Simulation summary

Calculations on trigonal AgZn7Al4 (P-3m1, No. 164) with r2SCAN yield a R(450 nm) of 81 %, a R(550 nm) of 87 %, a R(633 nm) of 87 % and a R(650 nm) of 87 %.